Calculated properties

Crystal	System	Theory	Remark	lg of the substrate-to-substrate uptake rate ratio, Mo(110) divided by SiO$_{2}$, T = 150 °C	lg of the substrate-to-substrate uptake rate ratio, Mo(110) divided by SiO$_{2}$, T = 250 °C	lg of the substrate-to-substrate uptake rate ratio, Mo(110) divided by SiO$_{2}$, T = 350 °C
bare Mo(110) versus amorphous SiO2 with 4.1 OH per nm²	initial uptake of HfI4 with no inhibitor, precursor at 10 Pa	transition-state theory on optB88-vdW//r²SCAN+rVV10 (no better than guessing on published processes)	r2SCAN+rVV10 missed its lab check on sticking probabilities; first steps on ideal surfaces, not a film's selectivity; one patch of a glass that a learned potential made; the reference surface relaxed to a lower form; the slab has a lower form; this approach missed its lab check on selectivity; uptake on Mo(110) may be too high	0.0	0.0	0.0